Computed values

We ran GGA-PBEsol on Ba₂O₆SeZn in R3̄m, #166 and found that its electron band mass is 0.31 m0.

We ran vdW-DF on CuGe₂MnSr in I4̄m2, #119 and found that its net magnetization is 0.68 μ_B/atom.